Computed values

single Co adatom on β-Si3N4(0001) with 6.0 Si-H and 6.0 NH per nm², surface reaction allowed by PBEsol (remark: the same calculation in r2SCAN+rVV10 missed its lab check; it reacts with the surface, and a lower structure may well be missing) → E_b = E_slab + E_atom − E_slab+atom 2.64 eV
isolated Mn atom on 2×1-reconstructed Si(100) with each dimer atom capped by one H, surface reaction allowed by r2SCAN+rVV10 (remark: this method missed its lab check; an atom lies within the surface; it reacts with the surface, and a lower structure may well be missing) → E_b = E_slab + E_atom − E_slab+atom 1.76 eV
Ti₁ on hydroxylated α-Al2O3(0001) (15.3 bridging OH nm⁻²), surface reaction allowed by rev-vdW-DF2 (remark: the same calculation in r2SCAN+rVV10 missed its lab check; includes the adatoms' reaction with the surface's H; it reacts with the surface, and a lower structure may well be missing) → E_b = E_slab + E_atom − E_slab+atom 6.68 eV
isolated Nb atom on Mo(110) with a (2×1) O superstructure (1/2 ML, triply coordinated hollow sites), surface reaction allowed by PBEsol (remark: the same calculation in r2SCAN+rVV10 missed its lab check; it reacts with the surface, and a lower structure may well be missing; the program warned about an electronic state) → E_b = E_slab + E_atom − E_slab+atom 6.48 eV